compound  space group  functional  DOS within ~0.2 eV of EF [states/eV per atom]
Rh₃Cu₇  Cm, no. 8  DFT (LDA)  0.800